Simulation summary

| compound | symmetry | case | theory | result | lab value |
|---|---|---|---|---|---|
| ordered Cu2Hg0.875Cd0.125GeS4 | Cm, monoclinic | - | r²SCANh | formation energy -0.43 eV/atom | - |
| ilmenite-type NbLiO3 | R-3, rhombohedral | gap: HSE06, wavelength: 589, thickness: 500 | r²SCAN with independent particles and HSE06's gap, at long wavelengths | long-wave refractive index by independent particles 2.06; long-wave birefringence by independent particles 0.239 | NbLiO3 (R3c): refractive index 2.2 (at 1060 nm, 298 K), size of the birefringence 0.09 (single crystal, at 589 nm) |
| BaSm2O4 | Pnma | - | the study of doping limits (r²SCAN, against HSE06's band edges) | n-type doping limit below the conduction-band bottom -0.05 eV; p-type doping limit above the valence-band top 0.71 eV | - |
| Bi2O3 | P-421c, tetragonal | - | HSEsol | calculated band gap 2.64 eV | band gap 2.58 eV (β, indirect) |
| Pd2YSr | P4/mmm, tetragonal | - | r²SCAN+rVV10 | density 6.99 g/cm³; energy above competing phases 17 meV/atom; cohesive energy 4.53 eV/atom; states at Fermi level 0.51 per eV per atom | - |
| Na3Sr3GaAs4 | P63mc | - | r2SCAN meta-GGA | magnetic moment 0.00 μB/atom | - |
| TiNiSi-type OsNbSi | - | (210) slab | r2SCAN meta-GGA | work function 4.65 eV | - |
| ordered NbW0.5Mo0.5 | Immm, orthorhombic | - | r2SCAN meta-GGA | bulk modulus 235 GPa | - |